First-principles data

compound & space group & system & method & remark & result \\
\hline
the reaction (CH3)3CNH2* → CH3C(CH2)(CH3)NH2* + H* on Rh(111) precovered with 1.3 hfac per nm² & - & 1.57 nm² cell, hfac: hexafluoroacetylacetonate & rev-vdW-DF2 & this method missed its lab check on clean surfaces' barriers; any barrier to entering the layer is left out & saddle-point energy with respect to the gaseous reactant -1.20 eV \\
(101) surface of α-cristobalite SiO$_2$ with 4.9 Q³ silanols/nm² & - & band of the scissor of NH2 bonded to Hf (one mode per cell) at the reacting site after the step O-HfI3* + NH3 → O-HfI2(NH2)* + HI (earlier: HfI4 binds at O-H and loses I as HI), 1.6 nm² surface cell & rev-vdW-DF2 & not checked against measurements; the product may have lower forms & IR intensity per cell from the dynamic dipole normal to the surface 6.5 km/mol \\
fluorinated monoclinic HfO2(-111), with 18.3 F per nm² & - & Mg atom (bonded to 6 C, and to F of the surface) of intact adsorbed MgCp2, coverage 0.76 per nm² & r2SCAN ΔSCF on r2SCAN+rVV10 geometries & its lab check passed, but had no case like this; the surface is metastable, as it has a lower form; partly dissociated, with a bond stretched by over 18%; its calibration, in a metal, may not carry over; a bond of the surface opens & Mg 2p3/2 binding energy (referenced to the vacuum level of the adsorbate-free surface, calibrated to one measured line) 57.76 eV \\
the reaction CH2C* → CHC* + H* on Ir(100) & - & - & r2SCAN+rVV10//rev-vdW-DF2 & the same calculation in rev-vdW-DF2 missed its lab check & activation energy (E$_a$) relative to the adsorbed reactant state 0.37 eV \\
MoP & No. 187 & Na dissolved, Δμ$_i$ ≤ 0 and vacancy E$_f$ ≥ 0 as the only bounds on the rich limits, no limits from other compounds & optB86b-vdW on r2SCAN geometries & the same calculation in r2SCAN missed its lab check; this route is in doubt & Mo-rich equilibrium activation enthalpy of diffusion via V_Mo, with its most stable site as the zero of energy 5.92 eV; P-rich equilibrium activation enthalpy of diffusion via V_Mo, with its most stable site as the zero of energy 4.55 eV \\
AlN & - & germanium dopant on an aluminum site adjacent to a silicon dopant on an aluminum site, charge 0, atom: Ge with 3 N at 2.00 to 2.02 Å, part of the defect & DFT (r2SCAN) & - & ground-state partial charge on germanium from Bader analysis 1.00 e \\
the gas-phase ligand exchange Hf(CH3)F3 + Al(CH3)3 → Hf(CH3)2F2 + Al(CH3)2F & - & - & ωB97X-D3(BJ) & - & ΔS of reaction at 1 bar and 298 K 19.6 J/(mol K); ΔZPE_rxn -1.9 kJ/mol \\
Al & No. 225 & Cd dissolved & PBEsol on r2SCAN geometries & the same calculation in r2SCAN missed its lab check on differences between solutes & equilibrium activation energy for diffusion by the vacancy mechanism, relative to its most stable site 1.22 eV \\
reaction Cu(iPr-amd)* → Cu(CH3CH(CH2)NC(CH3)NCH(CH3)CH3)* + H* on Al-terminated θ-CuAl2(001) precovered with 16.4 H per nm² & - & 1.83 nm² cell, iPr-amd: N,N'-diisopropylacetamidinate & harmonic transition-state theory on optB88-vdW//rev-vdW-DF2 & the same calculation in rev-vdW-DF2 missed its lab check on clean surfaces' barriers; the surface itself rearranges; the layer rearranges into a higher form than its reference, and a lower one may exist; may include a further rebuilding of the surface; may be too fast, as any rise to the separated fragments isn't counted & log10 k$_f$(200 °C) in s⁻¹ -7.2; log10 k$_f$(300 °C) in s⁻¹ -3.8; log10 k$_f$(400 °C) in s⁻¹ -1.4 \\
MoC & P-6m2 & Ca migration by the vacancy mechanism, on Mo's site, paired with a vacancy of Mo, rich limits set by the pure elements or spontaneous vacancies, ignoring other compounds & DFT (r2SCAN) & this method missed its lab check; diffusion in real samples may be far faster & activation energy of diffusion with equilibrium vacancies, Mo-rich 8.24 eV; activation energy of diffusion with equilibrium vacancies, C-rich 7.81 eV \\
a-InZnO (In:Zn = 2:1) & - & In atom (bonded to 5 O and 1 H; to 6 O without the defect; 2.15 Å from the defect) at an O vacancy holding one H (charge +1; as H on metal; the missing O was bonded to 3 In; nearest metals In at 2.0 Å, In at 2.3 Å, In at 2.4 Å, In at 3.1 Å and In at 3.2 Å) & LAK on r2SCAN geometries & such values missed their lab check, which had only other elements; a learned potential made the glass; the structure isn't a minimum in HSE06 & ¹¹⁵In quadrupolar coupling constant C_Q -163 MHz \\
2H-WSe$_2$ & No. 194 & chlorine dopant on a selenium site adjacent to an oxygen dopant on a selenium site, 2H polytype, at the measured lattice, charge +1, C3v symmetry, atom: the defect's O, with 3 W as neighbours & DFT (r2SCAN) & - & largest eigenvalue of the on-site force-constant matrix (all other atoms held fixed) 14.7 eV/Å²; on-site IFC (intermediate axis, other atoms fixed) 14.5 eV/Å²; minimum principal value of the onsite force-constant tensor Φ$_{ii}$ (all other atoms clamped) 14.4 eV/Å² \\
reaction Al(Me-amd)Cl* → Al(Me-amd)* + Cl* on Al-terminated NiAl(100) & - & Me-amd: N,N'-dimethylacetamidinate & harmonic transition-state theory on RPBE//rev-vdW-DF2 & - & log10 k$_f$(200 °C) in s⁻¹ 1.7; log10 k$_f$(300 °C) in s⁻¹ 3.6; log10 k$_f$(400 °C) in s⁻¹ 4.9; log₁₀(k_−1/s⁻¹), reverse step, per site with θ = 1 for each reacting adsorbate, T = 300 °C 5.6 \\
amorphous In-Zn oxide (In:Zn = 5:1) & - & O atom (bonded to 3 In and 1 Zn at 2.02 to 2.30 Å), defect-free, quenched sample 5 & DFT (r2SCAN) & such values missed their lab check; a learned potential made the glass & C_Q(¹⁷O) -2.36 MHz; η (EFG) 0.89 \\
Si & No. 227 & Ge on an interstitial site at the Shockley partial with a 30° angle between Burgers vector and dislocation line, Burgers vector 1/6⟨112⟩, line along ⟨110⟩, glide plane (111), core structure: glide set, with its core atoms paired along the line, one defect per 15.4 Å of line & DFT (r2SCAN) & this method missed its lab check & defect–dislocation binding energy at E$_F$ = E$_V$ + 0.14 eV, positive for attraction 1.41 eV; defect–dislocation binding energy at E$_F$ = E$_V$ + 0.73 eV, positive for attraction 1.81 eV \\
Zr-site Rh in amorphous ZrB$_2$ & - & unweighted average over sites & RPBE on r2SCAN geometries & not checked against measurements; a learned potential made the glass; some hops differ from the host atom's; sites were chosen for an easy hop of the host's atom & E$_b$(solute–V_Zr), neighbouring pair, positive for attraction 0.06 eV; Q − Q$_{self}$ for the vacancy hop, with Zr as the self-diffusing atom (barrier difference less binding) 0.05 eV \\